We ran GGA-PBEsol on scandium-site lanthanum (La_Sc) in ZnNiRuSc in F4̄3m, no. 216 (site fraction 1/8) and found that its substitution energy is 1.36 eV.

When the Zn₂PdY₃(1 1 0) surface in P4/mmm, no. 123 (film 5.0 angstroms in thickness) is calculated with SG4, the vacuum work function is 3.11 eV.

When silicon-site aluminum (Al_Si) in WTa₂HfSi₂ in Fmm2, no. 42 (site fraction 1/12) is calculated with GGA-PBEsol, the electronic DOS in a window of about ±0.4 eV centered on the Fermi energy is 0.608 states/eV per atom.

We ran TASK on a two-dimensional structure of TaInOBr₄ in C2, no. 5 (layer count 2) and found that its theoretical direct gap Eg,dir is 1.938 eV.

We ran GGA-PBEsol on platinum-site rhenium (Re_Pt) in MnP-type PtSi (site fraction 1/16) and found that its substitution energy is 0.69 eV.

When the Zn₃Mg₂Se₄Te(112̄0) surface in R3m, no. 160 (film 8.2 angstroms in thickness) is calculated with HSEsol+SOC, the electron affinity χ is 3.46 eV.

When mercury-site niobium (Nb_Hg) in stannite HgCu₂GeS₄ in I4̄2m, no. 121 (site fraction 1/5) is calculated with r²SCAN+D3(BJ)-ATM, the total magnetization of the cell is 1 μ_B and the largest on-site spin moment is 0.702 μ_B.

We ran SG4 on the (110) surface of Pd2AuSn4 in C2/m (3.7 Å film) (remark: doubtful: it includes the strain energy of another functional's geometry) and found that its surface energy is 0.77 J/m^2.

We ran GGA-PBEsol on Al₂Sc₂La in P4/mbm, no. 127 and found that its electronic DOS in a window of about ±0.2 eV centered on the Fermi energy is 0.939 states/eV per atom, its Hill-averaged shear modulus GH is 46.17 GPa, its VRH-averaged elastic modulus E is 112.5 GPa, its elastic constant C11 is 114.5 GPa, its elastic constant C12 is 48.56 GPa and its elastic constant C13 is 35.89 GPa.

We ran r2SCAN meta-GGA on gallium-site zinc (Zn_Ga) in Al₂GaInO₆ in R3m, no. 160 (site fraction 1/4) and found that its unit cell dimension a is 3.159 Å, its length of lattice vector c is 35.91 Å, its average bond length at the dopant site (5 nearest neighbors) is 1.951 Å and its volumetric strain based on volume per atom is 0.520 %.

We ran BEEF-vdW on the Co₂CaP₂(1 0 0) surface in P4/nmm, no. 129 (film 11.5 angstroms in thickness) (remark: doubtful: it includes the strain energy of another functional's geometry) and found that its surface energy is 1.06 J/m^2.

We ran BEEF-vdW on SrCaTi2O6 in I-42m (remark: doubtful: it includes the strain energy of another functional's geometry) and found that its E_f is -3.20 eV atom⁻¹.

When nickel-site platinum (Pt_Ni) (site 3 of 3) in Ni₅Mo in Cmmm, no. 65 (site fraction 1/30) is calculated with HSE06 hybrid DFT, the substitution energy is -0.77 eV.

We ran r2SCAN meta-GGA on a neutral zinc vacancy (V_Zn) (next to 2 Ag, 1 La and 11 Zn) in Zn₁₀Ag₂La in P1̄, no. 2 (simulation box of 26 atoms) (remark: doubtful) and found that its electronic DOS in a window of about ±0.4 eV centered on the Fermi energy is 0.370 states/eV per atom.

We ran HSEsol on a two-dimensional structure of As₂SSe₂ in R3̄m, no. 166 (layer count 2) and found that its electron affinity χ is 4.47 eV.

When Cd3Zn2SeTe4 in R3m is calculated with DFT-LDA, the theoretical direct gap Eg,dir is 0.246 eV.

We ran r²SCAN+SOC on the AlCuLu(101̄0) surface in P6̄2m, no. 189 (film 12.1 angstroms in thickness) (remark: doubtful: it includes the strain energy of another functional's geometry) and found that its surface energy is 1.75 J/m^2.

We ran DFT-LDA on VMo₃Te₈ in Pmm2, no. 25 and found that its electronic DOS in a window of about ±0.4 eV centered on the Fermi energy is 0.442 states/eV per atom and its largest on-site spin moment is 0.000 μ_B.

We ran OFR2 on Mn₂Hf in P6₃/mmc, no. 194 (remark: doubtful) and found that its net magnetization is 0.45 Bohr magnetons per atom.

When neutral antisite mercury on the cadmium sublattice (Hg_Cd) (next to 2 S and 2 Te) in HgCdSTe in Pm, no. 6 (24-atom cell, chemical potentials of the pure elements) is calculated with PET-OMat-S (machine-learned potential), the energy of formation is 0.79 eV.

We ran GGA-PBEsol on antimony-site gallium (Ga_Sb) in Pd₆Ge₂Sb in P31m, no. 157 (site fraction 1/6) and found that its electronic DOS in a window of about ±0.4 eV centered on the Fermi energy is 0.214 states/eV per atom.

We ran HISS on a two-dimensional structure of UB₂O₆ and found that its electron affinity χ is 3.83 eV.

We ran GGA-PBEsol on a film, in (110) orientation, of PtGe₂ (≈11 Å thick, Pt → Ir substitution at the outermost Pt sites) and found that its ⟨dNN⟩ is 2.512 Å, its thickness between the outermost atoms is 8.442 Å and its distance from a substituent to the closest unsubstituted atom of the slab is 2.426 Å.

When the neutral nitrogen interstitial (Nᵢ) in In₃PtIr₂Mg₃ in P6̄2m, no. 189 (simulation box of 27 atoms) is calculated with r²SCAN+SOC, the electronic DOS in a window of about ±0.4 eV centered on the Fermi energy is 0.403 states/eV per atom.